We ran ωB97X-D3(BJ) on gaseous InBr2⁺ (singlet, cation of: indium dibromide) and found that its In–Br interatomic distance (central atom to ligand) is 2.329 Å and its angle Br-In-Br is 180 degrees.

When gaseous InBr3 is calculated with PBE0-D3(BJ), the d(In-Br), centre to ligand is 2.436 Å, the q(In) of the central atom, IAO is 0.81 e and the net atomic charge of the central indium atom by Bader partitioning is 1.43 e.

We ran ωB97X-D3(BJ) on gaseous InBrI (name: bromoiodoindium) and found that its interatomic distance d(In-Br) is 2.476 Å, its interatomic distance d(In-I) is 2.647 Å and its ∠Br–In–I is 120 degrees.